Simulation summary

With HSE06, we obtain for ordered YIn₀.₂Al₀.₈ (P4/mmm, #123) a calculated energy gap of 0.00 eV.
Calculations on the (1 1 0) facet of Sr₂Sn₂Bi intermetallic (Cmmm, #65) (8.7 Å thin film) with HSE06 yield a calculated energy gap of 0.00 eV.
With PBEsol, we obtain for Ni₄Co₂PtMnB₈ (Cm, #8) a calculated energy gap of 0.00 eV.
With HSEsol, we obtain for Ag₄In intermetallic (R-3m, #166) a calculated energy gap of 0.00 eV.
With r²SCAN, we obtain for the (101) surface of AuAgIn4 (P4/mmm) (7.6 Å film) a calculated energy gap of 0.00 eV.
With HSE06, we obtain for V₆Mo intermetallic (R-3, #148) a calculated energy gap of 0.00 eV.
Calculations on MoCo₅Pt₆ intermetallic (Immm, #71) with PBEsol+DMFT yield a calculated energy gap of 0.00 eV.
Calculations on the (010) surface of RbHS (P21/m) (20.2 Å film) with HSE06 yield a calculated energy gap of 3.95 eV.
With r²SCAN, we obtain for MnRuCoSn intermetallic (F-43m, #216) a calculated energy gap of 0.00 eV.
With HSE06, we obtain for the (110) surface of PtZnIn (F-43m) (8.7 Å film) a calculated energy gap of 0.00 eV.
With HSE06, we obtain for Ti₄SiN₂ (Cmcm, #63) a calculated energy gap of 0.00 eV.
Calculations on strontium hexafluorogermanate (Fm-3m, #225) with HISS yield a calculated energy gap of 9.90 eV.